DFT results

Task: estimate the PBEsol on r2SCAN+rVV10 geometries result for an unsupported (011) nanosheet comprising 6 cationic layers of orthorhombic Pca21-ZrO₂ (c as the polar axis, unpassivated) (remark: not checked against measurements; includes the effect of the field from its faces' net charge; it may have no barrier to the lower form; only metastable).
Answer: slab energy in excess of the bulk crystal divided by the total area of both surfaces 1.665 J m⁻² and ΔE_tot w.r.t. the bulk P21/c phase 707.4 meV per cation

Task: estimate the PBEsol on r2SCAN+rVV10 geometries result for an unsupported (011) nanosheet comprising 8 cationic layers of orthorhombic Pca21-Hf₀.₅Zr₀.₅O₂ (clean slab, biaxial strain of -3%, polar axis along c, alternating Hf/Zr layers) (remark: not checked against measurements; includes the effect of the field from its faces' net charge; it may have no barrier to the lower form; only metastable).
Answer: surface excess energy per unit area, averaged over both sides and referenced to the equally strained crystal 1.988 J m⁻² and energy above the unstrained bulk P21/c phase 668.3 meV per cation